Simulation summary

We ran hybrid DFT (HSE06) on MgCu2SiSSe3(010) surface [Cm] (slab thickness = 11.9 Å) and found that its ionisation energy is 6.22 eV.

We ran hybrid DFT (HSE06) on MgZn2Te3(110) surface [Cmc21] (slab thickness = 12.8 Å) and found that its ionisation energy is 6.00 eV.